Computed values

We ran r2SCAN on Sc4Pt3Ga [No. 166] and found that its absorption cross section per unit volume of a small sphere in water from 400 to 700 nm is 24 μm²/μm³ and its absorption cross section per unit volume of a small sphere in water from 700 to 1350 nm is 6.3 μm²/μm³.

We ran r2SCAN on SrZnSi [No. 194] and found that its Fermi-level DOS projected onto Sr 4d orbitals (per eV per Sr atom) is 0.37, its Fermi-level DOS projected onto Zn 3d orbitals (per eV per Zn atom) is 0.009 and its Fermi-level DOS projected onto Si 3p orbitals (per eV per Si atom) is 0.23.

When magnesium tetrahydroaluminate [No. 164] is calculated with r2SCAN+rVV10 shifted to the HSE06 gap, the ordinary index no at 589 nm (E ⊥ c) is 1.72 and the c-axis refractive index at 589 nm is 1.70.

When PdAgAl2 [No. 123] is calculated with r2SCAN, the first-neighbor distance r(Pd–Al) is 2.64 Å and the first-neighbor distance r(Ag–Al) is 2.76 Å.